Task: estimate the transition-state theory on rev-vdW-DF2//r2SCAN+rVV10 result for the etch step (*NH)SiF2(CH3) + HF(g) → *NH2 + SiF3(CH3)(g) (HF breaking the last Si-N back bond) on (101)-oriented α-cristobalite SiO2 with 4.9 single surface silanol groups per square nanometer (1.63 nm² cell) (remark: r2SCAN+rVV10 missed its lab check on barriers).
Answer: common logarithm of the rate in s⁻¹ per empty site for crossing the barrier from the gas at 1 Torr and 25 °C 0.8, common logarithm of the rate in s⁻¹ per empty site for crossing the barrier from the gas at 1 Torr and 250 °C 1.3, common logarithm of the rate in s⁻¹ per empty site for crossing the barrier from the gas at 1 Torr and 600 °C 1.5, common logarithm of the rate coefficient in s⁻¹ for crossing the barrier from the adsorbed state at 25 °C 3.9, common logarithm of the rate coefficient in s⁻¹ for crossing the barrier from the adsorbed state at 250 °C 7.4 and common logarithm of the rate coefficient in s⁻¹ for crossing the barrier from the adsorbed state at 600 °C 9.2